DFT results

Formula & Symmetry & Case & Theory & Remark & Result \\
\hline
trigonal GaAlNAs(11-20) slab & P3m1 & 3.6 Å film & rev-vdW-DF2 & - & VBM depth below vacuum 5.4 eV \\
orthorhombic HfTiO$_4$(010) slab & P2$_1$2$_1$2 & 7.6 Å film & RPBE & doubtful: it includes the strain energy of another functional's geometry & surface energy γ 1.1 J m-2 \\
hcp Tc(10-10) slab & P6$_3$/mmc & 11.8 Å film & rev-vdW-DF2 & doubtful: it includes the strain energy of another functional's geometry & surface energy γ 2.9 J m-2 \\
cubic Si$_4$Ge$_3$C & P-43m & - & GFN1-xTB (tight binding) & - & V/N 19 Å³ per atom \\